DFT results

Crystal & System & Theory & Remark & Bond distance R(Cl–Si) [Å] & Interatomic distance of the Cl-Ti bond (adsorbate to substrate) [Å] & Height above the topmost non-hydrogen atom of the adsorbate-free surface [Å] \\
\hline
clean C54-TiSi2(001) slab & Cl atom (in C2H6ClSi; bonded to Si, and to Ti of the surface) of reacted SiMe2Cl2 (split into C2H6ClSi (on Si and Ti) and Cl (on Ti)), coverage = 0.64/nm2 & r2SCAN+rVV10 & the thin slab distorts; the surface is metastable, as it has a lower form; other products may be lower & 2.19 & 2.57 & 2.6 \\